We ran r2SCAN meta-GGA on CaLaMg2In2 (P-3m1) and found that its unscreened plasma energy of free electrons is 3.48 eV, its least unscreened plasma energy over polarisations is 3.19 eV, its lowest plasmon is 11.49 eV, its plasmonic quality −ε1/ε2 at 633 nm is 0.01, its sunlight absorbed by an opaque piece is 43 % and its daylight through a 10 nm film is 28 %.

We ran r2SCAN meta-GGA on ordered HfGa0.5Al2.5 (Pbam) and found that its unscreened plasma energy of free electrons is 6.77 eV, its least unscreened plasma energy over polarisations is 6.58 eV, its lowest plasmon is 16.43 eV, its plasmonic quality −ε1/ε2 at 633 nm is 0.25, its sunlight absorbed by an opaque piece is 33 % and its daylight through a 10 nm film is 31 %.

We ran r2SCAN meta-GGA on MnFe4SiB2 (I4/mcm) and found that its unscreened plasma energy of free electrons is 3.56 eV, its plasmonic quality −ε1/ε2 at 633 nm is 0.08, its sunlight absorbed by an opaque piece is 42 %, its daylight through a 10 nm film is 24 % and its mean interband ε2 from 800 to 2500 nm is 37.

When PrAu2In4 (Pnma) is calculated with r2SCAN meta-GGA, the unscreened plasma energy of free electrons is 3.23 eV, the least unscreened plasma energy over polarisations is 2.52 eV, the lowest plasmon is 11.71 eV, the plasmonic quality −ε1/ε2 at 633 nm is 0.06, the sunlight absorbed by an opaque piece is 36 % and the daylight through a 10 nm film is 13 %.

When Cu3Ga2 (C2/m) is calculated with r2SCAN meta-GGA, the unscreened plasma energy of free electrons is 8.31 eV, the least unscreened plasma energy over polarisations is 7.84 eV, the lowest plasmon is 15.57 eV, the plasmonic quality −ε1/ε2 at 633 nm is 0.95, the sunlight absorbed by an opaque piece is 23 % and the daylight through a 10 nm film is 22 %.

We ran r2SCAN meta-GGA on Y3Cu2Ga4 (C2/m) and found that its unscreened plasma energy of free electrons is 3.66 eV, its least unscreened plasma energy over polarisations is 3.25 eV, its lowest plasmon is 13.97 eV, its plasmonic quality −ε1/ε2 at 633 nm is 0.37, its sunlight absorbed by an opaque piece is 44 % and its daylight through a 10 nm film is 37 %.

We ran r2SCAN meta-GGA on Sc3RhGa3Ge2 (P-62m) and found that its unscreened plasma energy of free electrons is 2.79 eV, its least unscreened plasma energy over polarisations is 2.69 eV, its lowest plasmon is 15.61 eV, its sunlight absorbed by an opaque piece is 50 %, its daylight through a 10 nm film is 21 % and its width of hyperbolic range is 0.00 eV.

When Y4AuGa3 (Pmm2) is calculated with r2SCAN meta-GGA, the unscreened plasma energy of free electrons is 2.74 eV, the least unscreened plasma energy over polarisations is 1.55 eV, the lowest plasmon is 13.31 eV, the plasmonic quality −ε1/ε2 at 633 nm is 0.14, the sunlight absorbed by an opaque piece is 46 % and the daylight through a 10 nm film is 38 %.

When Ti2MnCoRh2Ga2 (P-4m2) is calculated with r2SCAN meta-GGA, the unscreened plasma energy of free electrons is 2.58 eV, the lowest plasmon is 15.48 eV, the sunlight absorbed by an opaque piece is 49 %, the daylight through a 10 nm film is 20 %, the width of hyperbolic range is 0.00 eV and the mean interband ε2 from 800 to 2500 nm is 28.

We ran r2SCAN meta-GGA on Ba2Ir5B4 (Fmmm) and found that its unscreened plasma energy of free electrons is 3.22 eV, its least unscreened plasma energy over polarisations is 3.02 eV, its lowest plasmon is 13.47 eV, its sunlight absorbed by an opaque piece is 52 %, its daylight through a 10 nm film is 29 % and its width of hyperbolic range is 0.00 eV.

When Pd6Cu5Te (Immm) is calculated with r2SCAN meta-GGA, the unscreened plasma energy of free electrons is 4.16 eV, the least unscreened plasma energy over polarisations is 3.50 eV, the plasmonic quality −ε1/ε2 at 633 nm is 0.42, the sunlight absorbed by an opaque piece is 36 %, the daylight through a 10 nm film is 27 % and the width of hyperbolic range is 0.00 eV.

When La2ZnAs4 (I-4m2) is calculated with r2SCAN meta-GGA, the unscreened plasma energy of free electrons is 4.48 eV, the least unscreened plasma energy over polarisations is 0.52 eV, the lowest plasmon is 14.68 eV, the sunlight absorbed by an opaque piece is 51 %, the daylight through a 10 nm film is 45 % and the width of hyperbolic range is 1.18 eV.

When ordered Y3AsTe1.5S0.5 (C2/m) is calculated with r2SCAN+rVV10, the unscreened plasma energy of free electrons is 2.84 eV, the least unscreened plasma energy over polarisations is 2.07 eV, the lowest plasmon is 16.28 eV, the sunlight absorbed by an opaque piece is 57 %, the daylight through a 10 nm film is 57 % and the width of hyperbolic range is 0.62 eV.

When Cu3Se4 (C2/m) is calculated with r2SCAN meta-GGA, the unscreened plasma energy of free electrons is 3.90 eV, the least unscreened plasma energy over polarisations is 2.53 eV, the lowest plasmon is 19.05 eV, the plasmonic quality −ε1/ε2 at 633 nm is 0.43, the sunlight absorbed by an opaque piece is 42 % and the daylight through a 10 nm film is 51 %.

We ran r2SCAN meta-GGA on Pt2AsTe (P-6m2) and found that its unscreened plasma energy of free electrons is 6.43 eV, its least unscreened plasma energy over polarisations is 6.05 eV, its lowest plasmon is 11.53 eV, its plasmonic quality −ε1/ε2 at 633 nm is 0.61, its sunlight absorbed by an opaque piece is 27 % and its daylight through a 10 nm film is 24 %.

We ran r2SCAN meta-GGA on Ca3Ni2Si4 (C2/m) and found that its unscreened plasma energy of free electrons is 3.53 eV, its least unscreened plasma energy over polarisations is 2.55 eV, its lowest plasmon is 14.21 eV, its sunlight absorbed by an opaque piece is 49 %, its daylight through a 10 nm film is 40 % and its width of hyperbolic range is 0.00 eV.